Computed values

## pseudomorphic Al0.25Ga0.75N on GaN(0001), N atom (bonded to 3 Ga at 1.87 to 2.02 Å and 1 Al at 1.91 Å; 3.2 Å from the defect's centre; 1.0 Å into the Al0.25Ga0.75N from the interface at the Ga face (0001) of GaN) at an N vacancy (charge +3; 1.0 Å into the Al0.25Ga0.75N from the interface at the Ga face (0001) of GaN) in a stack
PBEsol ΔSCF on HSE06 geometries results
remark: atoms' shifts narrowly missed their lab check; one small model of the interface; the alloy is an ordered stand-in
N 1s core-level shift (CLS) referenced to the same atom in the defect-free cell: 1.14 eV
N 1s initial-state shift referenced to the same atom without the defect: 1.26 eV
final-state relaxation contribution to the N 1s BE shift vs. the same atom with no defect: -0.12 eV

## Ru(0001) surface with a 1/4 ML p(2×2) oxygen adlayer in hcp hollow sites, N atom (bonded to H, C and Si; donating an H bond to O; one of 2 alike) of intact adsorbed SiH2(NHtBu)2, areal coverage of 0.57 per square nanometer
RPBE ΔSCF on r2SCAN+rVV10 geometries results
remark: not checked against measurements; at best metastable, as a reacted form is lower
core-level N 1s binding-energy shift (relative to N bonded to H, C and Si in gaseous SiH2(NHtBu)2, after adding the adsorbate-free surface's work function): -0.62 eV

## hydroxylated monoclinic HfO2(001), with 7.6 bridging OH per nm², N atom (bonded to N) of intact adsorbed N2O, coverage 0.95 per nm²
r2SCAN ΔSCF on r2SCAN+rVV10 geometries results
remark: not checked against measurements; less sure, as electrons probably drifted into a level that the hole pulls down
N 1s binding energy shift relative to N bonded to N in gas-phase N2O: -1.18 eV
N 1s final-state shift with respect to N bound to N in gas-phase N2O: -2.00 eV

## clean NiSi(010) slab (Miller indices referred to the Pnma cell with b shortest), N atom (bonded to C and W) of intact adsorbed W(NtBu)2(NMe2)2, areal coverage of 0.44 per square nanometer
r2SCAN ΔSCF on r2SCAN+rVV10 geometries results
remark: not checked against measurements; the thin slab distorts; the surface is metastable, as it has a lower form; partly dissociated, with a bond stretched by over 18%
core-level N 1s binding-energy shift (relative to N bonded to C and W in gaseous W(NtBu)2(NMe2)2, after adding the adsorbate-free surface's work function): 0.01 eV
initial-state part of the N 1s shift (relative to N bonded to C and W in gaseous W(NtBu)2(NMe2)2, after adding the adsorbate-free surface's work function): 2.25 eV
final-state (screening) part of the N 1s shift (relative to N bonded to C and W in gaseous W(NtBu)2(NMe2)2, after adding the adsorbate-free surface's work function): -2.24 eV

## amorphous Al2O3 with 7.2 OH per nm², N atom (bonded to 2 C and Ta, and to Al of the surface) of intact adsorbed Ta(NMe2)5, coverage 0.45 per nm²
PBEsol ΔSCF on r2SCAN+rVV10 geometries results
remark: not checked against measurements; one small patch, and a learned potential made the glass; the surface is metastable, as it has a lower form; partly dissociated, with a bond stretched by over 18%; at best metastable, as a reacted form is lower; a bond of the surface opens
ΔBE(N 1s) referenced to N with 2 C neighbors and one Ta neighbor in gaseous Ta(NMe2)5, 5-atom average: 0.18 eV

## hydroxylated β-Ga2O3(010), with 5.8 terminal OH and 5.8 bridging OH per nm², N atom (in C11H25HfN3; bonded to H, 2 C and Hf; donating an H bond to O) of reacted HfCp(NMe2)3 (turned into C11H25HfN3 (with H2 from the slab, on O)), coverage 0.73 per nm²
r2SCAN ΔSCF on r2SCAN+rVV10 geometries results
remark: not checked against measurements; other products may be lower
nitrogen 1s core-electron binding-energy shift relative to N bonded to 2 C and Hf in gaseous HfCp(NMe2)3, averaged over 3 such atoms: 2.05 eV
initial-state N 1s binding energy shift vs. N bonded to 2 C and Hf in gas-phase HfCp(NMe2)3, mean of 3 such atoms: 2.48 eV
final-state (screening) part of the N 1s shift relative to N bonded to 2 C and Hf in gaseous HfCp(NMe2)3, a mean over 3 such atoms: -0.43 eV

## (101)-oriented α-cristobalite SiO2 with a single-silanol surface concentration of 4.9 × 10¹⁴ cm⁻², N atom (in a molecule with no bond to the surface; bonded to 2 C and Mo; accepting an H bond from O; one of 2 alike) of intact adsorbed Mo(NtBu)2(NMe2)2, areal coverage of 0.61 per square nanometer
r2SCAN ΔSCF on r2SCAN+rVV10 geometries results
remark: not checked against measurements
N 1s CLS relative to N bonded to 2 C and one Mo in free bis(tert-butylimido)bis(dimethylamido)molybdenum: 0.86 eV
initial-state part of the N 1s shift (relative to N bonded to 2 C and Mo in gaseous Mo(NtBu)2(NMe2)2): 1.43 eV
final-state (screening) part of the N 1s shift (relative to N bonded to 2 C and Mo in gaseous Mo(NtBu)2(NMe2)2): -0.57 eV

## hydroxylated monoclinic ZrO2(-111), with 4.5 bridging OH per nm², N atom (in C4H12N2Zr; bonded to 2 C and Zr, and to Zr of the surface) of the adsorbed product of the step O-H* + O-Zr(NMe2)3* → (O)2Zr(NMe2)2* + HNMe2 (earlier: Zr(NMe2)4 binds at O-H and loses NMe2 as HNMe2), coverage 0.75 per nm²
r2SCAN ΔSCF on r2SCAN+rVV10 geometries results
remark: not checked against measurements; the product may have lower forms
binding-energy shift of the N 1s photoelectron peak relative to the N site bonded to 2 C and Zr in the gas-phase TDMAZ precursor: -0.32 eV
initial-state N 1s binding-energy shift vs. N bound to 2 C and Zr in Zr(NMe2)4(g): 0.73 eV
screening part of the nitrogen 1s chemical shift, ref. N bound to 2 C and Zr in gaseous TDMAZ: -1.05 eV